Formula & Case & Theory & Remark & Result \\
\hline
the reaction RuCp(CO)2* → Ru(CO)2* + (Cp)* on Ru(10-15) & - & RPBE//rev-vdW-DF2 & - & forward barrier Ea,fwd, referenced to the adsorbed reactant 0.40 eV \\
CH3CH2OH(ads) → CH2CH2OH(ads) + H(ads) on Mo(110) at a F precoverage of 10.7 nm⁻² & 1.12 nm² cell & optB88-vdW//rev-vdW-DF2 & the same calculation in rev-vdW-DF2 missed its lab check on clean surfaces' barriers; the layer has a lower arrangement that the search missed; the layer rearranges into a higher form than its reference, and a lower one may exist & forward barrier Ea,fwd, referenced to the adsorbed reactant 1.05 eV; Ea,rev (from separately adsorbed products) 1.00 eV; ΔETS relative to the clean surface (gas-phase reference for both) -0.07 eV \\
the reaction CNH2* → NH2* + C* on Ni/Si-terminated NiSi(111) & - & optB88-vdW//rev-vdW-DF2 & the same calculation in rev-vdW-DF2 missed its lab check & forward barrier Ea,fwd, referenced to the adsorbed reactant 0.78 eV \\
reaction Ir(EtCp)(cod)* → Ir(cod)* + (EtCp)* on Ir(111) precovered with 0.6 (EtCp) per nm² & 1.61 nm² cell, cod: 1,5-cyclooctadiene & rev-vdW-DF2 & this method missed its lab check on clean surfaces' barriers; a lower path, on which other bonds change too, may exist; the saddle is mainly another motion than the bond's breaking & forward barrier Ea,fwd, referenced to the adsorbed reactant 1.19 eV \\
SiIN(CH3)2(a) → SiN(CH3)2(a) + I(a) on the Si-terminated (111) face of TiSi2, Strukturbericht C54 & - & RPBE//rev-vdW-DF2 & - & forward barrier Ea,fwd, referenced to the adsorbed reactant 0.25 eV \\
the reaction CH2CNC* → CH2C* + CN* on Rh(111) & - & optB88-vdW//rev-vdW-DF2 & the same calculation in rev-vdW-DF2 missed its lab check & forward barrier Ea,fwd, referenced to the adsorbed reactant 0.55 eV \\
the reaction Ti(NH)Br4* → Ti(NH)Br3* + Br* on N/Ti-terminated TiN(100) & - & rev-vdW-DF2 & this method missed its lab check & forward barrier Ea,fwd, referenced to the adsorbed reactant 0.35 eV \\
cyclo[C(CCH3)CCHCHCH]* ⟶ cyclo[C(CCH2)CCHCHCH]* + H* on NiSi2(111) with Si termination & - & rev-vdW-DF2 & this method missed its lab check & forward barrier Ea,fwd, referenced to the adsorbed reactant 1.18 eV \\